Computed values

carbon at the symmetric [-111] tilt boundary Σ7 (321) of bcc molybdenum (interstitial, 5.38 solute atoms/nm²) was studied in r²SCAN + Landauer transport (remark: this method missed its lab check on pure metals' clean boundaries; the solute changed the boundary's structure; may not be converged), where its added area-specific resistance vs. the undoped boundary equals 0.157 fΩ m², its RA equals 0.923 fΩ m², its 1 − T̄ (T̄ = mean electron transmission probability) equals 52.4 % and its Landauer G/A equals 0.5673 ×10¹⁵ S/m².
Zn at the Σ11 (113)[1-10] symmetric tilt grain boundary in fcc Cu (substituting for Cu, 1.18 solute atoms per nm²) was studied in r²SCAN + Landauer transport (remark: this method missed its lab check on pure metals' clean boundaries; may not be converged), where its added area-specific resistance vs. the undoped boundary equals 0.0009 fΩ m², its RA equals 0.0659 fΩ m², its 1 − T̄ (T̄ = mean electron transmission probability) equals 6.96 % and its Landauer G/A equals 1.055 ×10¹⁵ S/m².
Within LAK + Landauer transport, the 70° asymmetric grain boundary (10 -6 -4 1)/(8 -6 -2 -9) containing Cl solute atoms in close-packed hexagonal Ru (lowest arrangement found, 3.97 solute atoms per nm²) (remark: the same calculation in r2SCAN missed its lab check on pure metals' clean boundaries; the solute changed the boundary's structure) is found to have an added area-specific resistance vs. the undoped boundary of 0.263 fΩ m², a RA of 1.03 fΩ m², an average electron reflection coefficient, incident from the (10 -6 -4 1) grain of 59.5 %, an average electron reflection coefficient, incident from the (8 -6 -2 -9) grain of 64.3 % and a Landauer G/A of 0.6021 ×10¹⁵ S/m².